compound & system & functional & remark & result \\
\hline
H/O/TiN(111) with a full O layer on the next-layer N sites and an H:O ratio of 1:3, H sitting on O & reaction O-H* + Mo(NtBu)2(NMe2)2 → O-Mo(NtBu)2(NMe2)* + HNMe2 (with further changes of bonds; Mo(NtBu)2(NMe2)2 = bis(tert-butylimido)bis(dimethylamido)molybdenum), cell footprint 1.62 nm², gas pressure set to 10 Pa & transition-state theory on r2SCAN+rVV10 & this method missed its lab check on sticking probabilities; a structure isn't fully relaxed; an upper limit; no saddle was found; other bonds change too & lg(r_net / s⁻¹) per site, competing pathways excluded, T = 150 °C 4.2; lg(r_net / s⁻¹) per site, competing pathways excluded, T = 250 °C 4.1; lg(r_net / s⁻¹) per site, competing pathways excluded, T = 350 °C 4.1; lg(r_net / s⁻¹) per site, competing pathways excluded, T = 450 °C 4.0 \\
methylated amorphous SiO2 (a model of SiOCH), with 2.8 Si-CH3 and 1.4 OH per nm², carrying the product of O-H* + MoCp2H2 → O-MoH2(C5H5)* + CpH & reaction MoH2(C5H5)* + H2 → MoH3* + CpH, cell footprint 1.45 nm², gas pressure set to 10 Pa & transition-state theory on optB88-vdW//r2SCAN+rVV10 & not checked against measurements; a higher saddle may lie on the way; an unconfirmed saddle; one patch of a glass that a learned potential made; the slab may have a lower form & lg(r_net / s⁻¹) per site, competing pathways excluded, T = 150 °C -30.2; lg(r_net / s⁻¹) per site, competing pathways excluded, T = 250 °C -22.8; lg(r_net / s⁻¹) per site, competing pathways excluded, T = 350 °C -17.9; lg(r_net / s⁻¹) per site, competing pathways excluded, T = 450 °C -14.3 \\
clean (0001) surface of ruthenium & bis(ethylcyclopentadienyl)ruthenium adsorbed on a full inhibitor layer of butylsilane (bound by SiH3(nBu) → SiC4H10* + H2; 6.3 per nm²), less one molecule per cell,, in-plane cell area 1.57 nm² & r2SCAN+rVV10 & the reference layer relaxed to a lower form & minimum molecule–inhibitor H–H distance 2.25 Å; vertical position of the precursor's Ru atom relative to the topmost non-hydrogen atom of the unperturbed layer, positive above 2.9 Å; net Bader charge of the adsorbed molecule 0.01 e \\
disordered RuO2 adlayer on Ru(0001) with surface OH coverage of 3.8 per nm² (model of native RuOx on Ru) & reaction [C4H9S]* + Hf(NMe2)4 → NMe2* + [C4H9S]Hf(NMe2)3 (Hf(NMe2)4 = tetrakis(dimethylamido)hafnium) at a full inhibitor layer of butanethiol (bound by BuSH + OH* → C4H9S* + H2O; 3.8 per nm²), less one molecule per cell,, cell footprint 1.57 nm², gas pressure set to 10 Pa & transition-state theory on optB88-vdW//r2SCAN+rVV10 & not checked against measurements; from a constrained structure, not a true saddle; its electronic state is in doubt; one patch of a glass that a learned potential made; the reference layer relaxed to a lower form; the separated products may be too high; the true top may be higher; with estimated vibrations & lg(r_net / s⁻¹) per site, competing pathways excluded, T = 150 °C -9.6; lg(r_net / s⁻¹) per site, competing pathways excluded, T = 250 °C -6.4; lg(r_net / s⁻¹) per site, competing pathways excluded, T = 350 °C -4.9 \\
clean (111) surface of copper & reaction [C8H17O3P]H* + RuO4 → [C8H17O3P]RuO3(OH)* at a full inhibitor layer of octylphosphonic acid (bound by OctPO3H2 → PC8H18O3* + ½ H2; 5.4 per nm²), less one molecule per cell,, cell footprint 1.48 nm², gas pressure set to 10 Pa & transition-state theory on r2SCAN+rVV10 & not checked against measurements; from a constrained structure, not a true saddle; the rate leaves out the wait in a deeper state, so may be far too fast; the reference layer relaxed to a lower form; the top may be a constrained point on the way into the layer; with estimated vibrations & Arrhenius activation energy at 250 °C, relative to the adsorbed state 0.36 eV; log10 of the attempt frequency for reaction from the adsorbed state in s⁻¹ at 250 °C 12.1; common logarithm of the forward reaction rate coefficient (per second, from the adsorbed state) at 250 °C 8.6; log10 of the backward rate constant (s⁻¹) at 250 °C -12.3; log10 of the reaction probability per impingement at T = 250 °C -2.0 \\
β-Si3N4(0001) with 6.0 OH and 6.0 NH per nm², carrying the product of O-H* + Mo(MeCp)(CO)2(NO) → O-Mo(CO)2(NO)* + MeCpH & H2 adsorbed, in-plane cell area 1.50 nm² & HSE06-D3(BJ)//r2SCAN+rVV10 & not checked against measurements; the precursor's own reaction is doubtful; the slab has a lower form & adsorption energy of the intact molecule, negative when bound -0.26 eV \\
clean (110) surface of tungsten & reaction MoCp2H2 → C10H11Mo* + H* (by C-H scission; MoCp2H2 = bis(cyclopentadienyl)dihydridomolybdenum) at a full inhibitor layer of aniline (bound by aniline → C6H6N* + ½ H2; 2.7 per nm²), in-plane cell area 1.48 nm² & optB88-vdW//r2SCAN+rVV10 & not checked against measurements; an unconfirmed saddle; the inhibitors move aside, over an unknown barrier & E_TS − E(separated reactants) 0.58 eV; activation energy from the adsorbed state 1.59 eV \\
amorphous HfO2 with 6.7 OH per nm² & reaction O-[C3H9Si]* + GaMe3 → O-GaMe2* + [C3H9Si]Me (GaMe3 = trimethylgallium) at a full inhibitor layer of (dimethylamino)trimethylsilane (bound by SiMe3(NMe2) + H* → SiC3H9* + C2H7N; 2.5 per nm²), less one molecule per cell,, 1.19 nm² cell, gas at 10 Pa & transition-state theory on ωB97M-V//r2SCAN+rVV10 & not checked against measurements; one patch of a glass that a learned potential made; with estimated vibrations & lg(r_net / s⁻¹) per site, competing pathways excluded, T = 150 °C -18.0; lg(r_net / s⁻¹) per site, competing pathways excluded, T = 250 °C -15.0; lg(r_net / s⁻¹) per site, competing pathways excluded, T = 350 °C -13.0 \\
a-Ta2O5 (4.7 OH/nm²) & reaction [C4H10O3P]* + Ru(tmm)(CO)3 → [C4H10O3P]Ru(tmm)(CO)2* + CO (Ru(tmm)(CO)3 = tricarbonyl(trimethylenemethane)ruthenium) at a full inhibitor layer of butylphosphonic acid (bound by BuPO3H2 + OH* → PC4H10O3* + H2O; 4.7 per nm²), cell footprint 1.27 nm², gas pressure set to 10 Pa & transition-state theory on optB88-vdW//r2SCAN+rVV10 & not checked against measurements; one patch of a glass that a learned potential made; the separated products may be too high; the slab has a lower form; with estimated vibrations & k_B T² d ln k_des/dT for the gaseous product at 250 °C 0.15 eV; decadic logarithm of the rate constant for release of the gaseous product from the surface in s⁻¹ at 250 °C 11.1 \\
hydrogen-passivated Si0.5Ge0.5(100)-(2×1) surface with a single H on every dimer atom & reaction Si-H* + MoOCl4 → Si-Cl* + MoHOCl3, cell footprint 1.22 nm², gas pressure set to 10 Pa & transition-state theory on rev-vdW-DF2//r2SCAN+rVV10 & this method missed its lab check on sticking probabilities; a higher saddle may lie on the way; a lower path may exist; an electron probably moves on adsorption; one random arrangement of the alloy & lg(r_net / s⁻¹) per site, competing pathways excluded, T = 150 °C -1.7; lg(r_net / s⁻¹) per site, competing pathways excluded, T = 250 °C -1.6; lg(r_net / s⁻¹) per site, competing pathways excluded, T = 350 °C -1.4; lg(r_net / s⁻¹) per site, competing pathways excluded, T = 450 °C -1.3 \\
clean (111) surface of rhodium & reaction MoO2Cl2 → MoO2Cl* + Cl* at a full inhibitor layer of (dimethylamino)trimethylsilane (bound by SiMe3(NMe2) → SiC5H14N* + ½ H2; 2.0 per nm²), cell footprint 0.99 nm², gas pressure set to 10 Pa & transition-state theory on r2SCAN+rVV10 & not checked against measurements; r2SCAN+rVV10's magnetism here may be an artefact; with estimated vibrations & Arrhenius activation energy at 400 °C, relative to the adsorbed state 1.09 eV; log10 of the attempt frequency for reaction from the adsorbed state in s⁻¹ at 400 °C 13.2; common logarithm of the forward reaction rate coefficient (per second, from the adsorbed state) at 400 °C 5.0; log10 of the backward rate constant (s⁻¹) at 400 °C 0.2; log10 of the one-way (forward) rate per site in s⁻¹ at 400 °C, with no reverse reaction 4.1 \\
native oxide of molybdenum, modeled as amorphous MoO3 with 4.1 OH per nm² & reaction O-H* + Ru(EtCp)2 → O-Ru(EtCp)* + EtCpH (Ru(EtCp)2 = bis(ethylcyclopentadienyl)ruthenium) at a full inhibitor layer of pyridine (bound by pyridine → C5H4N* + H*; 2.0 per nm²), in-plane cell area 1.46 nm² & rev-vdW-DF2//r2SCAN+rVV10 & not checked against measurements; a structure isn't fully relaxed; its electronic state is in doubt; one patch of a glass that a learned potential made & energy of the separated products relative to the separated reactants 1.31 eV \\
clean (111) face of CoSi2 exposing a Si-Co-Si triple layer & Mo(CO)6 adsorbed, cell footprint 1.10 nm², gas pressure set to 10 Pa & transition-state theory on optB88-vdW//r2SCAN+rVV10 & not checked against measurements; a lower, reacted state exists; includes a rearrangement of the surface; the adsorbed molecule has a nearly broken bond & lg θ_eq for molecular adsorption at 250 °C, with no reactions considered -14.3 \\
unpassivated a-Al2O3 slab without adsorbates & reaction Hf(OtBu)4 → Hf(OtBu)3* + OtBu* (Hf(OtBu)4 = tetrakis(tert-butoxo)hafnium), cell footprint 1.11 nm², gas pressure set to 10 Pa & transition-state theory on HSE06-D3(BJ)//r2SCAN+rVV10 & r2SCAN+rVV10 missed its lab check on sticking probabilities; an upper limit; no saddle was found; one patch of a glass that a learned potential made & log10 of the reaction probability per impingement at T = 250 °C 0.0 \\
Si(100)-(2×1), with one NH2 and one H on each dimer, and every NH2 on the same side of the row & reaction Ru(dmbd)(CO)3 → Ru(dmbd)(CO)2* + CO (Ru(dmbd)(CO)3 = tricarbonyl(2,3-dimethylbutadiene)ruthenium), 1.18 nm² cell & ωB97M-V//r2SCAN+rVV10 & r2SCAN+rVV10 missed its lab check on barriers & activation energy from the adsorbed state 1.59 eV; E_TS − E(separated reactants) 0.93 eV \\
wurtzite-structure (B4) CoO(0001) with 5.7 bridging OH per nm², standing in for the native oxide of cobalt & HfCl4 adsorbed on a full inhibitor layer of (dimethylamino)trimethylsilane (bound by SiMe3(NMe2) + H* → SiC3H9* + C2H7N; 2.8 per nm²), in-plane cell area 1.40 nm² & HSE06-D3(BJ)//r2SCAN+rVV10 & not checked against measurements & adsorption energy of the intact molecule, negative when bound -0.44 eV \\